Computed values

Task: estimate the r2SCAN+rVV10 result for Rb3Np3SnSe8 in P2/m.
Answer: magnetization M 0.73 μB/atom

Task: estimate the r2SCAN meta-GGA result for La12CuIn3 in P4/mmm.
Answer: magnetization M 0.03 μB/atom

Task: estimate the r2SCAN meta-GGA result for Bi2RhSc6 in P-62m.
Answer: magnetization M 0.36 μB/atom

Q: What does r2SCAN+U give for CaO5V2 in Cmcm?
A: The magnetization M is 0.00 μB/atom.

Task: estimate the r2SCAN+rVV10 result for Pu2Se6Tl2U in C2/m.
Answer: magnetization M 1.09 μB/atom

Q: What does r2SCAN meta-GGA give for γ-MnS?
A: The magnetization M is 0.00 μB/atom.

Task: estimate the r2SCAN meta-GGA result for GdYO2S in P3m1.
Answer: magnetization M 0.00 μB/atom

Q: What does r2SCAN meta-GGA give for Fe4MnMo in F-43m?
A: The magnetization M is 2.02 μB/atom.

Task: estimate the r2SCAN+rVV10 result for Cs4NpS8Y3 in R-3m.
Answer: magnetization M 0.00 μB/atom

Q: What does r2SCAN meta-GGA give for B4Eu2Rh4Ru in Fmmm?
A: The magnetization M is 1.19 μB/atom.

Q: What does r2SCAN+U+rVV10 give for Br6InTl2V in P-1?
A: The magnetization M is 0.00 μB/atom.

Q: What does r2SCAN meta-GGA give for BiC2Cs2O6 in C2/m?
A: The magnetization M is 0.00 μB/atom.

Q: What does r2SCAN+U give for Ce2Cl3H in C2/m?
A: The magnetization M is 0.00 μB/atom.

Q: What does r2SCAN+rVV10 give for AcCeNa2Se4 in P2/m?
A: The magnetization M is 0.00 μB/atom.

Task: estimate the r2SCAN+rVV10 result for Cs3Pu3S8Sn in R-3m.
Answer: magnetization M 0.97 μB/atom

Task: estimate the r2SCAN+rVV10 result for Cr2NiTe2 in Ibam.
Answer: magnetization M 0.00 μB/atom

Task: estimate the r2SCAN meta-GGA result for CoFe2Ni8 in C2/m.
Answer: magnetization M 1.23 μB/atom

Q: What does r2SCAN+U give for Cr2WF8 in P-1?
A: The magnetization M is 0.00 μB/atom.

Q: What does r2SCAN meta-GGA give for AgCs2F6Mg in P4/mmm?
A: The magnetization M is 0.00 μB/atom.

Q: What does r2SCAN+rVV10 give for CsS4U2 in P2/m?
A: The magnetization M is 0.71 μB/atom.

Task: estimate the r2SCAN meta-GGA result for AsCrS in Pca21.
Answer: magnetization M 1.00 μB/atom

Q: What does r2SCAN meta-GGA give for Cr4GaN3 in Cmcm?
A: The magnetization M is 0.00 μB/atom.

Task: estimate the r2SCAN+rVV10 result for AgHg3Cl8 in P-1.
Answer: magnetization M 0.00 μB/atom

Q: What does r2SCAN meta-GGA give for La12YIn3 in P4/mmm?
A: The magnetization M is 0.03 μB/atom.